At the GGA-PBEsol level, InMgRuZr in P4mm, tetragonal shows a volume of 18.8 Å³ per atom.